When ZnS2 (space group Pa-3) is calculated with DFT (PBEsol), the VRH Poisson's ratio is 0.285, the longitudinal wave velocity of the polycrystalline aggregate is 5.876 km/s, the isotropic aggregate VS is 3.224 km/s and the Debye temperature from elastic constants is 416.8 K.
When a sheet of W3MoSe8 (on the lattice of W3MoS8) is calculated with HSE06@PBE, the calculated smallest valence-to-conduction band gap at the same k-point is 1.878 eV.